1. magnesium palladium arsenide (MgPd2As), (001)-oriented slab, approximately 8 Å thick, indexed in the ordered unit cell, with Cd on the outermost Mg sites: HSE06 hybrid DFT density of states within about 0.2 eV of the Fermi level 0.355 states/eV per atom
2. intermetallic NbCu2 in I4/mmm: r2SCAN+SOC density of states within about 0.2 eV of the Fermi level 0.708 states/eV per atom, mean Fermi velocity 5.786 10⁵ m/s